Simulation summary

- gas-phase silylation TS for GaF3 + SiHCl3 → Ga(SiCl3)F2 + HF, on the singlet potential energy surface: ωB97X-D3(BJ) magnitude of the imaginary wavenumber 1062 1/cm, Ga–H distance for the extra bond between the two reactants 1.88 angstrom, Mayer bond order of the extra gallium–hydrogen bond connecting the two reactant fragments 0.14, Ga–Cl distance for the extra bond between the two reactants 2.81 angstrom, Mayer bond order of the extra gallium–chlorine bond connecting the two reactant fragments 0.15, total Hirshfeld charge of the reactant 1 fragment -0.15 e
- α-gallium nitride, Fe–Mg complex (Fe_Ga–Mg_Ga), net charge -1, electron spin 5/2, roughly Cs local symmetry: HSE06 total spin population on the Fe atoms 4.12 electrons, total spin population on the Ga atoms 0.10 electrons, total spin population on the Mg atoms 0.01 electrons, total spin population on the N atoms 0.77 electrons
- amorphous indium gallium zinc oxide with an atomic ratio of In:Ga:Zn = 1:1:4, Zn atom (neighbours O at 1.93, 1.96 and 2.01 Å; H at 1.75 Å; nearest metal Ga at 2.94 Å; 1.75 Å from the defect) at an O vacancy holding one H (charge 0; as H on metal; the missing O was bonded to 1 Ga and 2 Zn; nearest metals Ga at 1.9 Å, Zn at 2.0 Å, Zn at 2.3 Å, In at 2.8 Å and Zn at 3.5 Å): HSE06 on r2SCAN geometries (remark: not checked against measurements; a learned potential made the glass; it may ionize in a larger cell; the isotropic part lacks core polarization; this form is never the stable one in HSE06) ⁶⁷Zn Fermi contact coupling constant 8.5 MHz, principal ⁶⁷Zn hyperfine coupling constant of smallest magnitude 7.6 MHz, intermediate-magnitude ⁶⁷Zn A-tensor principal component 8.1 MHz, ⁶⁷Zn hyperfine coupling A_zz (largest-magnitude principal value) 9.9 MHz
- MgO(100) (clean surface), surface Mg atom (bonded to 5 O, and to N of the adsorbate; 0.1 Å above the adsorbate-free surface's top heavy atom; Mg-O 2.03 to 2.31 Å, Mg-adsorbate N 2.45 Å) beside intact adsorbed W(NtBu)2(NMe2)2, 0.57 nm⁻² coverage: HSE06 ΔSCF on r2SCAN+rVV10 geometries (remark: its lab check passed, but had no case like this) Mg 2p3/2 core-level shift with respect to the substrate line 0.68 eV
- HfO2, antipolar o-phase (Pbca), Mg on 3.12% of cation sites, 1.56% of O sites vacant for charge compensation and another 1.56% of O sites vacant without compensation, unstressed, disorder represented by a single Hf31MgO62 quasirandom cell: LDA (remark: not checked against measurements) E − E_Pca2_1 -13.9 meV per formula unit
- amorphous Ga-Zn oxide (Ga:Zn = 1:1), Ga atom (bonded to 4 O; 3.35 Å from the defect) at interstitial H (charge +1; as a hydroxyl; nearest metals Zn at 2.3 Å, Ga at 2.6 Å, Ga at 2.6 Å, Zn at 2.6 Å and Zn at 2.7 Å): r²SCAN (remark: not checked against measurements; a learned potential made the glass; without the cell's charged background, about 0.2 eV higher per unit of positive charge; with the core hole its sign may differ) Ga 1s XPS binding energy shift (initial-state approximation) referenced to the mean of all Ga sites in the defect-free film 0.27 eV, ΔE_B(Ga 1s, initial state) with respect to the same site in the defect-free cell 0.07 eV
- bond scission step AlCl3* → AlCl2* + Cl* on the Al/Rh-terminated (110) facet of RhAl at an initial coverage of 11.9 F* per nm², lateral cell area: 1.01 nm²: harmonic transition-state theory on rev-vdW-DF2 (remark: this method missed its lab check on clean surfaces' barriers; the surface itself rearranges; counts from the reactant's rearranged layer; may include a further rebuilding of the surface; any barrier to entering the layer is left out; may be too fast, as any rise to the separated fragments isn't counted) log₁₀ of the reaction probability per gas-surface collision at 300 °C, without blocking by the layer 0.0
- FeCl2(10-14) facet, reaction Fe* + 2 Cl* + CH3CN(g) → Fe vacancy + FeCl2(CH3CN)(g) at a top Fe atom (originally bonded to 5 Cl), A = 1.50 nm² per surface cell: r2SCAN+rVV10 (remark: not checked against measurements; includes a rearrangement of the surface; the vacancy's form may be peculiar to r2SCAN+rVV10) overall energy of reaction per atom etched 1.33 eV
- amorphous gallium zinc oxide with an atomic Ga:Zn ratio of 5:1, O atom (of a hydroxyl; neighbours Ga at 1.96 Å (which has 5 O), Ga at 1.97 Å (5 O); H at 1.005 Å; 1.01 Å from the defect) at interstitial H (charge +1; as a hydroxyl; nearest metals Ga at 2.3 Å, Ga at 2.4 Å, Ga at 2.5 Å, Ga at 2.6 Å and Ga at 3.4 Å): LAK on r2SCAN geometries (remark: such values missed their lab check; a learned potential made the glass; includes a lasting rearrangement of the glass) C_Q(¹⁷O) 7.20 MHz, η_Q 0.22
- gas-phase dissociative ionization e⁻ + MnCp(CO)2(NH3) → MnCp(CO)(NH3)⁺ + CO + 2 e⁻: B2GP-PLYP-D3(BJ)//ωB97X-D3(BJ) (remark: not checked against measurements; a ground state's spin is unsure) thermochemical threshold at 0 K 7.93 eV
- bare Ru(0001), band of the Si-H stretch of SiH bonded to three Ru (one mode per cell) at the reacting site before the step Cl* + SiH3* → SiH3Cl (earlier: SiH3Cl dissociates at its bond to Cl), 1.0 nm² cell: rev-vdW-DF2 (remark: not checked against measurements) infrared intensity per cell for polarization perpendicular to the surface 26 km/mol
- Pd ad-cluster of 4 atoms on Al(111), unreacted with the surface: r2SCAN+rVV10 (remark: this method missed its lab check; a larger cell may hold a lower, longer shape; rests on an intact structure that is metastable against reacting with the surface) total energy difference, heaped or upright configuration minus flat-lying configuration 1.81 eV
- bilayer of BiTeBr (Te-Bi-Br from the bottom) on BiTeBr (Br-Bi-Te from the bottom) midway between AcB CaB and AcB AbC stacking, site letters run upward through the stack, cations lowercase and anions uppercase: LDA (remark: not checked against measurements) energy relative to AcB CaB stacking 31.73 meV per unit cell, vdW gap d_vdW (atomic plane to atomic plane) 3.113 angstrom
- initially clean InP(110) with 6.1 adsorbed HCl molecules per nm², removal of one surface atom as InCl3(g), A = 1.47 nm² per surface cell: HSE06//r2SCAN+rVV10 (remark: not checked against measurements; a rebuilt layer, which a real surface needn't reach; an upper bound) removal energy of the most easily removed site found, with surface species providing any ligands 1.20 eV
- niobium phosphide (I41md, No. 109), free-standing 1.09 nm thick (112) film, asymmetric slab of 10 atomic layers, ordered H adlayer of 3.4 atoms/nm² on the Nb-terminated top surface, T = 300 K, transport along [11-1]: PBEsol on rescaled r2SCAN geometries (remark: not checked against measurements; functionals differ widely on its moments) width-normalised Sharvin conductance G_Sh/W 2.52 G₀/nm, Sharvin conductance per unit area 0.180 ×10¹⁵ S/m², (G_bal/A)/(G_bal/A)_bulk 4.69, σ/σ_bulk (same constant τ) 2.68, ballistic conductance ratio G/G_clean (same crystallographic direction) 1.06
- intermediate of the gas-phase oxidative addition Rh(MeCp) + PH3 → RhH(MeCp)(PH2), S = 1, with both the original and the newly formed bonds: ωB97X-D3(BJ) entropy change from the isolated reactants at 298 K and 1 bar -145.1 J/(mol K), total Hirshfeld charge of the reactant 1 fragment 0.05 e, net spin population on the first reactant fragment 1.68
- the aqueous cleavage of the Si-O bond of Si(OH)3-OSi(NH2)3 (a cluster model of silicon oxynitride) by water (helped by H3PO4), 3 further explicit waters, etchant at 1 mol/L, an alternative to the lowest path found, associative path: ωB97M-V/C-PCM//B3LYP-D4 (remark: this method missed its lab check) effective activation Gibbs energy at 25 °C (maximum rise above the lowest preceding minimum, reactants included) 87.4 kJ mol⁻¹
- Ru-segregated Mo(110)/Ti(0001) coincidence interface, 1 solute per 1.05 nm², 15:14 surface unit cell match, twist angle 0.4°, Ti strain 1.4% and -0.6%: r²SCAN (remark: not checked against measurements; an idealized interface, with no sites tried inside the Ti; the partner has distorted; may depend strongly on the coverage; a lower, rearranged form isn't counted; the host has moments that may be an artifact) free-surface segregation energy in molybdenum, solute on the Mo fracture surface, referenced to a bulk substitutional site (negative if bound) -0.62 eV
- Si vacancy on the Si termination of C11b-phase MoSi2(101), bulk-terminated, minimum-surface-energy termination: RPBE + transition-state theory with r2SCAN vibrations (remark: the same calculation in r2SCAN missed its lab check on pure metals' adatoms; this ideal face wouldn't be stable in equilibrium; may not be converged with the cell's size) log10 surface mass diffusivity δD [cm³/s], stoichiometric crystal, [010] direction, 100 °C -42.7, log10 surface mass diffusivity δD [cm³/s], stoichiometric crystal, [010] direction, 300 °C -30.9, log10 surface mass diffusivity δD [cm³/s], stoichiometric crystal, [010] direction, 400 °C -27.6
- 4H-silicon carbide, P–Sc complex (P_C–Sc_Si), 4H polytype, charge +1, spin 1/2, on the quasi-cubic site of C and the quasi-cubic site of Si, about Cs symmetry, nucleus: Si with 4 C at 1.86 to 1.88 Å, 1.86 Å from the atom with the most spin, mean of 2 alike: PBEsol on HSE06 geometries net spin within the atom's Voronoi cell 0.006 electrons
- reaction (MeCp)* → cyclo[C(CH2)CHCHCHCH]* + H* on Rh(100): RPBE//rev-vdW-DF2 (remark: not checked against measurements) reaction energy with each species adsorbed separately -0.19 eV
- β-Si3N4 (0001) covered by 6.0 F and 6.0 NH per square nanometre, C atom (bonded to 2 H, C and Al; one of 3 alike) of intact adsorbed AlEt3, 0.67 nm⁻² coverage: PBEsol ΔSCF on r2SCAN+rVV10 geometries (remark: its lab check passed, but had no case like this; at best metastable, as a reacted form is lower) binding energy E_b of the carbon 1s level with respect to the vacuum level of the surface without adsorbates (calibrated to one measured line) 288.30 eV
- amorphous Ga2O3, O atom (bonded to 3 Ga; 2.91 Å from the defect) at an O vacancy holding two H (charge +2; as one H on metal and a hydroxyl; the missing O was bonded to 3 Ga; nearest metals Ga at 1.7 Å, Ga at 2.1 Å, Ga at 2.9 Å, Ga at 3.3 Å and Ga at 3.4 Å): LAK on r2SCAN geometries (remark: such values missed their lab check; a learned potential made the glass) C_Q(¹⁷O) 5.85 MHz
- Al3Ni2 (P-3m1, No. 164), vacancy-mediated migration of Ti, substitutional on the Al site, paired with V_Al: RPBE on r2SCAN geometries (remark: not checked against measurements; an upper bound; activation energies built on it missed their lab check) migration barrier within the (001) plane 0.70 eV, upper bound on the 3D migration barrier 0.98 eV, E_saddle,max (solute hops) − E_min (solute–vacancy pair) 0.59 eV
- GaAs (001) (clean, c(4x4) beta reconstruction), reaction SbH3(g) → SbH2* + H* (dissociative adsorption) at the two atoms of one dimer (bare As and bare As), central dimer of the block, 1.28 nm² surface cell: transition-state theory on rev-vdW-DF2//r2SCAN+rVV10 (remark: r2SCAN+rVV10 missed its lab check on barriers) log10(rate/s⁻¹) per free site from the gas at 1 Torr, 400 °C -4.7, log10(rate/s⁻¹) per free site from the gas at 1 Torr, 550 °C -3.2, log10(rate/s⁻¹) per free site from the gas at 1 Torr, 700 °C -2.2, base-10 logarithm of the rate constant (s⁻¹) at 400 °C, with the adsorbed state as the initial state 3.4, base-10 logarithm of the rate constant (s⁻¹) at 550 °C, with the adsorbed state as the initial state 5.0, base-10 logarithm of the rate constant (s⁻¹) at 700 °C, with the adsorbed state as the initial state 6.2
- clean monoclinic ZrO2(-111) surface, Cl atom (bonded to Si) of intact adsorbed SiHCl3, 0.75 nm⁻² coverage: r2SCAN+rVV10 (remark: at best metastable, as a reacted form is lower) Cl-Si bond distance 2.09 angstrom, height above the topmost non-hydrogen atom of the adsorbate-free surface 3.1 angstrom
- [Ce(C5H8NO2)(H2O)7]²⁺ in aqueous solution, tricapped trigonal prismatic, doublet, ligand bound by 1 amine N and 1 carboxyl O; ligand, in any protonation state: L-prolinate: B3LYP-D4/C-PCM with no outer waters bond distance between the cerium centre and the carboxyl O donor atom 2.436 angstrom, distance from the Ce center to the coordinated amine nitrogen 2.650 angstrom, length of the shortest Ce–OH₂ bond 2.623 angstrom, Ce–H2O bond length (max) 2.651 angstrom
- bare h-La2O3(0001), band of the antisymmetric C-H stretch of CH3 bonded to Si (the higher in wavenumber of 2 such; one mode per cell) at the reacting site after the step SiMe3(NMe2) → SiMe3* + NMe2*, A_cell = 1.2 nm²: rev-vdW-DF2 (remark: not checked against measurements; the product may have lower forms) infrared intensity per cell for polarization perpendicular to the surface 0.0 km/mol
- amorphous indium gallium zinc oxide with an atomic ratio of In:Ga:Zn = 3:1:2, Ga atom (bonded to 4 O; 2.27 Å from the defect) at interstitial H (charge -1; as a hydroxyl; nearest metals Ga at 2.3 Å, Zn at 2.6 Å, In at 2.7 Å, Ga at 2.8 Å and In at 2.8 Å): HSE06 on r2SCAN geometries (remark: such values missed their lab check; a learned potential made the glass; it may ionize in a larger cell; metals trap two of the electrons, and in HSE06 such forms are almost never as stable as charge +1; the sign means little, as η is near 1) NQCC C_Q for Ga-71 13.5 MHz
- O vacancy near the interface of HfO2/SiO2 on Si(001) (model 2), 0.1 Å into the amorphous SiO2 from interface 3, the second interface of SiO2 with HfO2, at a site bonded to 1 Hf + 1 Si, Fermi level at the VBM of Si, against O2 molecules: r²SCAN (remark: one site in one model; not checked against measurements) formation energy (q = 0) 5.91 eV
- alpha-quartz silica (P3221, No. 154), Ga–Na complex (Ga_Si–Na_i), charge 0, atom: Na with 6 O at 2.16 to 2.69 Å, part of the defect: r²SCAN Na Bader charge q (ground state) 0.87 e
- amorphous indium gallium zinc oxide with an atomic ratio of In:Ga:Zn = 4:1:1, O atom (bonded to 3 In and 1 Zn; 3.54 Å from the defect) at interstitial H (charge -1; as H on metal; nearest metals In at 1.8 Å, In at 2.1 Å, Zn at 3.0 Å, In at 3.1 Å and In at 3.4 Å): r²SCAN (remark: such values missed their lab check; a learned potential made the glass; usually not the lowest form at this charge) C_Q(¹⁷O) -1.31 MHz, η_Q 0.89